Computed values

barium diazenide (BaN2) in I4/mmm, #139 was studied in a learned potential, harmonic, on a structure that the potential relaxed and DFT didn't, where its frequency of the softest zone-centre optic mode with a machine-learning interatomic potential (negative when imaginary) equals 233 1/cm, its ML-potential frequency of the top Gamma-point phonon excluding the LO shift equals 1523 1/cm, its lowest cell-doubling zone-boundary phonon frequency (MLIP, imaginary modes shown as negative) equals 58 1/cm, its frequency of the most unstable phonon mode with a machine-learned interatomic potential (negative, or 0 if all modes are stable) equals 0 1/cm, its upper limit of the phonon spectrum predicted by an ML potential equals 1523 1/cm and its average phonon frequency from a machine-learning interatomic potential equals 346 1/cm. Within PET-MAD, harmonic, on a structure that the potential relaxed and DFT didn't, NaPd2BiAs in I4mm, #107 (element: Na) is found to have a frequency of the softest zone-centre optic mode with a machine-learning interatomic potential (negative when imaginary) of 25 1/cm, a ML-potential frequency of the top Gamma-point phonon excluding the LO shift of 206 1/cm, a lowest cell-doubling zone-boundary phonon frequency (MLIP, imaginary modes shown as negative) of -19 1/cm, a frequency of the most unstable phonon mode with a machine-learned interatomic potential (negative, or 0 if all modes are stable) of -19 1/cm and an upper limit of the phonon spectrum predicted by an ML potential of 206 1/cm. Within PET-MAD, harmonic (on a structure that the potential relaxed and DFT didn't), RbBa3As2H in Imm2 (element: Ba) is found to have a frequency of the softest zone-centre optic mode with a machine-learning interatomic potential (negative when imaginary) of 32 1/cm, a ML-potential frequency of the top Gamma-point phonon excluding the LO shift of 979 1/cm, a lowest cell-doubling zone-boundary phonon frequency (MLIP, imaginary modes shown as negative) of 17 1/cm, a frequency of the most unstable phonon mode with a machine-learned interatomic potential (negative, or 0 if all modes are stable) of 0 1/cm, an upper limit of the phonon spectrum predicted by an ML potential of 1048 1/cm and an average phonon frequency from a machine-learning interatomic potential of 189 1/cm. Within PET-OMat, harmonic, on a structure that the potential relaxed and DFT didn't, CaOsH4 in P4/mmm, #123 (element: H) is found to have a frequency of the softest zone-centre optic mode with a machine-learning interatomic potential (negative when imaginary) of -652 1/cm, a ML-potential frequency of the top Gamma-point phonon excluding the LO shift of 2161 1/cm, a lowest cell-doubling zone-boundary phonon frequency (MLIP, imaginary modes shown as negative) of -659 1/cm, a frequency of the most unstable phonon mode with a machine-learned interatomic potential (negative, or 0 if all modes are stable) of -659 1/cm and an upper limit of the phonon spectrum predicted by an ML potential of 2505 1/cm. Within a learned potential, harmonic, on a structure that the potential relaxed and DFT didn't, CaCu4Sn2 in I4/mcm, #140 (element: Ca) is found to have a frequency of the softest zone-centre optic mode with a machine-learning interatomic potential (negative when imaginary) of 68 1/cm, a ML-potential frequency of the top Gamma-point phonon excluding the LO shift of 227 1/cm, a lowest cell-doubling zone-boundary phonon frequency (MLIP, imaginary modes shown as negative) of 41 1/cm, a frequency of the most unstable phonon mode with a machine-learned interatomic potential (negative, or 0 if all modes are stable) of 0 1/cm, an upper limit of the phonon spectrum predicted by an ML potential of 237 1/cm and an average phonon frequency from a machine-learning interatomic potential of 137 1/cm. SrTlSn in P63mc, #186 was studied in a learned potential, harmonic, on a structure that the potential relaxed and DFT didn't, where its frequency of the softest zone-centre optic mode with a machine-learning interatomic potential (negative when imaginary) equals 46 1/cm, its ML-potential frequency of the top Gamma-point phonon excluding the LO shift equals 144 1/cm, its lowest cell-doubling zone-boundary phonon frequency (MLIP, imaginary modes shown as negative) equals 21 1/cm, its frequency of the most unstable phonon mode with a machine-learned interatomic potential (negative, or 0 if all modes are stable) equals 0 1/cm, its upper limit of the phonon spectrum predicted by an ML potential equals 150 1/cm and its average phonon frequency from a machine-learning interatomic potential equals 88 1/cm. Within PET-OMat, harmonic (on a structure that the potential relaxed and DFT didn't), TiNbH3 in Aem2, #39 (element: H) is found to have a frequency of the softest zone-centre optic mode with a machine-learning interatomic potential (negative when imaginary) of -38 1/cm, a ML-potential frequency of the top Gamma-point phonon excluding the LO shift of 1350 1/cm, a lowest cell-doubling zone-boundary phonon frequency (MLIP, imaginary modes shown as negative) of -50 1/cm, a frequency of the most unstable phonon mode with a machine-learned interatomic potential (negative, or 0 if all modes are stable) of -50 1/cm and an upper limit of the phonon spectrum predicted by an ML potential of 1385 1/cm. Within PET-OMAD, harmonic (on a structure that the potential relaxed and DFT didn't), ZrSi2-type hafnium digermanide (element: Ge) is found to have a frequency of the softest zone-centre optic mode with a machine-learning interatomic potential (negative when imaginary) of 82 1/cm, a ML-potential frequency of the top Gamma-point phonon excluding the LO shift of 242 1/cm, a lowest cell-doubling zone-boundary phonon frequency (MLIP, imaginary modes shown as negative) of 55 1/cm, a frequency of the most unstable phonon mode with a machine-learned interatomic potential (negative, or 0 if all modes are stable) of 0 1/cm, an upper limit of the phonon spectrum predicted by an ML potential of 243 1/cm and an average phonon frequency from a machine-learning interatomic potential of 150 1/cm. KIO3 in R3 was studied in a learned potential, harmonic, on a structure that the potential relaxed and DFT didn't, where its frequency of the softest zone-centre optic mode with a machine-learning interatomic potential (negative when imaginary) equals -18 1/cm, its ML-potential frequency of the top Gamma-point phonon excluding the LO shift equals 823 1/cm, its lowest cell-doubling zone-boundary phonon frequency (MLIP, imaginary modes shown as negative) equals 13 1/cm, its frequency of the most unstable phonon mode with a machine-learned interatomic potential (negative, or 0 if all modes are stable) equals -18 1/cm and its upper limit of the phonon spectrum predicted by an ML potential equals 834 1/cm. Within a learned potential, harmonic, on a structure that the potential relaxed and DFT didn't, molybdic anhydride (MoO3) in P21/m, #11 is found to have a frequency of the softest zone-centre optic mode with a machine-learning interatomic potential (negative when imaginary) of 31 1/cm, a ML-potential frequency of the top Gamma-point phonon excluding the LO shift of 1039 1/cm, a lowest cell-doubling zone-boundary phonon frequency (MLIP, imaginary modes shown as negative) of 20 1/cm, a frequency of the most unstable phonon mode with a machine-learned interatomic potential (negative, or 0 if all modes are stable) of 0 1/cm, an upper limit of the phonon spectrum predicted by an ML potential of 1040 1/cm and an average phonon frequency from a machine-learning interatomic potential of 410 1/cm. Experiment gives MoO3 (Pnma) a highest zone-centre phonon of 996 cm⁻¹ (298 K, b_u Mo-O stretch, infrared). GdFeH8 in Fm-3m, #225 (element: H) was studied in a learned potential, harmonic, on a structure that the potential relaxed and DFT didn't, where its frequency of the softest zone-centre optic mode with a machine-learning interatomic potential (negative when imaginary) equals -546 1/cm, its ML-potential frequency of the top Gamma-point phonon excluding the LO shift equals 1873 1/cm, its lowest cell-doubling zone-boundary phonon frequency (MLIP, imaginary modes shown as negative) equals -477 1/cm, its frequency of the most unstable phonon mode with a machine-learned interatomic potential (negative, or 0 if all modes are stable) equals -546 1/cm and its upper limit of the phonon spectrum predicted by an ML potential equals 1901 1/cm. Within a learned potential, harmonic, on a structure that the potential relaxed and DFT didn't, LiNbO2F2 in I-4m2 is found to have a frequency of the softest zone-centre optic mode with a machine-learning interatomic potential (negative when imaginary) of -188 1/cm, a ML-potential frequency of the top Gamma-point phonon excluding the LO shift of 519 1/cm, a lowest cell-doubling zone-boundary phonon frequency (MLIP, imaginary modes shown as negative) of -179 1/cm, a frequency of the most unstable phonon mode with a machine-learned interatomic potential (negative, or 0 if all modes are stable) of -188 1/cm and an upper limit of the phonon spectrum predicted by an ML potential of 979 1/cm. trisodium orthovanadate (Na3VO4) in P21, #4 was studied in a learned potential, harmonic, on a structure that the potential relaxed and DFT didn't, where its frequency of the softest zone-centre optic mode with a machine-learning interatomic potential (negative when imaginary) equals 78 1/cm, its ML-potential frequency of the top Gamma-point phonon excluding the LO shift equals 883 1/cm, its lowest cell-doubling zone-boundary phonon frequency (MLIP, imaginary modes shown as negative) equals 42 1/cm, its frequency of the most unstable phonon mode with a machine-learned interatomic potential (negative, or 0 if all modes are stable) equals 0 1/cm, its upper limit of the phonon spectrum predicted by an ML potential equals 950 1/cm and its average phonon frequency from a machine-learning interatomic potential equals 330 1/cm. Na3Al3B4O12 in I-43d, #220 (element: Na) was studied in a learned potential, harmonic, on a structure that the potential relaxed and DFT didn't, where its frequency of the softest zone-centre optic mode with a machine-learning interatomic potential (negative when imaginary) equals -66 1/cm, its ML-potential frequency of the top Gamma-point phonon excluding the LO shift equals 1431 1/cm, its lowest cell-doubling zone-boundary phonon frequency (MLIP, imaginary modes shown as negative) equals -69 1/cm, its frequency of the most unstable phonon mode with a machine-learned interatomic potential (negative, or 0 if all modes are stable) equals -69 1/cm and its upper limit of the phonon spectrum predicted by an ML potential equals 1431 1/cm. RbNaB2F8 in R-3m, #166 (element: Na) was studied in a learned potential, harmonic, on a structure that the potential relaxed and DFT didn't, where its frequency of the softest zone-centre optic mode with a machine-learning interatomic potential (negative when imaginary) equals 56 1/cm, its ML-potential frequency of the top Gamma-point phonon excluding the LO shift equals 1133 1/cm, its lowest cell-doubling zone-boundary phonon frequency (MLIP, imaginary modes shown as negative) equals 23 1/cm, its frequency of the most unstable phonon mode with a machine-learned interatomic potential (negative, or 0 if all modes are stable) equals 0 1/cm, its upper limit of the phonon spectrum predicted by an ML potential equals 1222 1/cm and its average phonon frequency from a machine-learning interatomic potential equals 412 1/cm. Within a learned potential, harmonic, on a structure that the potential relaxed and DFT didn't, Rb3AuHfF6 in P4/mbm (element: Rb) is found to have a frequency of the softest zone-centre optic mode with a machine-learning interatomic potential (negative when imaginary) of -42 1/cm, a ML-potential frequency of the top Gamma-point phonon excluding the LO shift of 588 1/cm, a lowest cell-doubling zone-boundary phonon frequency (MLIP, imaginary modes shown as negative) of -54 1/cm, a frequency of the most unstable phonon mode with a machine-learned interatomic potential (negative, or 0 if all modes are stable) of -54 1/cm and an upper limit of the phonon spectrum predicted by an ML potential of 588 1/cm. ScMgPd in P-62m, #189 was studied in a learned potential, harmonic, on a structure that the potential relaxed and DFT didn't, where its frequency of the softest zone-centre optic mode with a machine-learning interatomic potential (negative when imaginary) equals 87 1/cm, its ML-potential frequency of the top Gamma-point phonon excluding the LO shift equals 317 1/cm, its lowest cell-doubling zone-boundary phonon frequency (MLIP, imaginary modes shown as negative) equals 18 1/cm, its frequency of the most unstable phonon mode with a machine-learned interatomic potential (negative, or 0 if all modes are stable) equals 0 1/cm, its upper limit of the phonon spectrum predicted by an ML potential equals 317 1/cm and its average phonon frequency from a machine-learning interatomic potential equals 165 1/cm. Within PET-MAD, harmonic (on a structure that the potential relaxed and DFT didn't), K3AgBr4 in Pm-3m, #221 (element: Ag) is found to have a frequency of the softest zone-centre optic mode with a machine-learning interatomic potential (negative when imaginary) of -69 1/cm, a ML-potential frequency of the top Gamma-point phonon excluding the LO shift of 160 1/cm, a lowest cell-doubling zone-boundary phonon frequency (MLIP, imaginary modes shown as negative) of -69 1/cm, a frequency of the most unstable phonon mode with a machine-learned interatomic potential (negative, or 0 if all modes are stable) of -69 1/cm and an upper limit of the phonon spectrum predicted by an ML potential of 175 1/cm. MgGa in Pm-3m, #221 was studied in a learned potential, harmonic, on a structure that the potential relaxed and DFT didn't, where its frequency of the softest zone-centre optic mode with a machine-learning interatomic potential (negative when imaginary) equals 200 1/cm, its ML-potential frequency of the top Gamma-point phonon excluding the LO shift equals 200 1/cm, its lowest cell-doubling zone-boundary phonon frequency (MLIP, imaginary modes shown as negative) equals -12 1/cm, its frequency of the most unstable phonon mode with a machine-learned interatomic potential (negative, or 0 if all modes are stable) equals -13 1/cm and its upper limit of the phonon spectrum predicted by an ML potential equals 238 1/cm. Within a learned potential, harmonic, on a structure that the potential relaxed and DFT didn't, KPb2SbTe4 in Imma, #74 is found to have a frequency of the softest zone-centre optic mode with a machine-learning interatomic potential (negative when imaginary) of -101 1/cm, a ML-potential frequency of the top Gamma-point phonon excluding the LO shift of 178 1/cm, a lowest cell-doubling zone-boundary phonon frequency (MLIP, imaginary modes shown as negative) of -92 1/cm, a frequency of the most unstable phonon mode with a machine-learned interatomic potential (negative, or 0 if all modes are stable) of -101 1/cm and an upper limit of the phonon spectrum predicted by an ML potential of 180 1/cm. Within a learned potential, harmonic, on a structure that the potential relaxed and DFT didn't, potassium antimony hexafluoride (KSbF6) in P312, #149 is found to have a frequency of the softest zone-centre optic mode with a machine-learning interatomic potential (negative when imaginary) of 36 1/cm, a ML-potential frequency of the top Gamma-point phonon excluding the LO shift of 677 1/cm, a lowest cell-doubling zone-boundary phonon frequency (MLIP, imaginary modes shown as negative) of -8 1/cm and an upper limit of the phonon spectrum predicted by an ML potential of 717 1/cm. OsBeGe in I4mm, #107 (element: Ge) was studied in a learned potential, harmonic, on a structure that the potential relaxed and DFT didn't, where its frequency of the softest zone-centre optic mode with a machine-learning interatomic potential (negative when imaginary) equals 183 1/cm, its ML-potential frequency of the top Gamma-point phonon excluding the LO shift equals 489 1/cm, its lowest cell-doubling zone-boundary phonon frequency (MLIP, imaginary modes shown as negative) equals 118 1/cm, its frequency of the most unstable phonon mode with a machine-learned interatomic potential (negative, or 0 if all modes are stable) equals 0 1/cm, its upper limit of the phonon spectrum predicted by an ML potential equals 506 1/cm and its average phonon frequency from a machine-learning interatomic potential equals 270 1/cm. CsSrInSe3 in Cmcm, #63 (element: Cs) was studied in a learned potential, harmonic, on a structure that the potential relaxed and DFT didn't, where its frequency of the softest zone-centre optic mode with a machine-learning interatomic potential (negative when imaginary) equals 21 1/cm, its ML-potential frequency of the top Gamma-point phonon excluding the LO shift equals 251 1/cm, its lowest cell-doubling zone-boundary phonon frequency (MLIP, imaginary modes shown as negative) equals -19 1/cm, its frequency of the most unstable phonon mode with a machine-learned interatomic potential (negative, or 0 if all modes are stable) equals -19 1/cm and its upper limit of the phonon spectrum predicted by an ML potential equals 258 1/cm. Within a learned potential, harmonic, on a structure that the potential relaxed and DFT didn't, AuSn2 in Pa-3, #205 is found to have a frequency of the softest zone-centre optic mode with a machine-learning interatomic potential (negative when imaginary) of 32 1/cm, a ML-potential frequency of the top Gamma-point phonon excluding the LO shift of 161 1/cm, a lowest cell-doubling zone-boundary phonon frequency (MLIP, imaginary modes shown as negative) of 19 1/cm, a frequency of the most unstable phonon mode with a machine-learned interatomic potential (negative, or 0 if all modes are stable) of -7 1/cm and an upper limit of the phonon spectrum predicted by an ML potential of 161 1/cm.